Computed values

Crystal  Symmetry  System  Functional  Shortest interatomic distance from P in the bulk crystal (charge state +1) [angstrom]  Löwdin partial charge of P in the bulk for the +1 charge state [e]
SiC  F-43m  P on C's site at the C core of the 30° Shockley partial, Burgers vector 1/6⟨112⟩, line along ⟨110⟩, glide plane (111), core structure: glide set, with its core atoms paired along the line, one defect per 12.3 Å of line  r2SCAN  2.15  -0.09